{"compound": "gas-phase ligand exchange Mo((CH3)3CN)2(N(CH3)2)2 + BH3 → MoH((CH3)3CN)2(N(CH3)2) + BH2N(CH3)2", "method": "ωB97X-D3(BJ)", "distance between the newly bonded Mo and H atoms in the first product [Å]": 1.72, "Mayer bond order of the first product's new molybdenum–hydrogen bond": 0.90, "Hirshfeld charge of Mo in the first product [e]": 0.65, "d(B–N) of the new bond in the second product [Å]": 1.39, "B-N Mayer BO (bond formed, product 2)": 1.45, "Hirshfeld charge of the boron atom in the second product [e]": 0.10}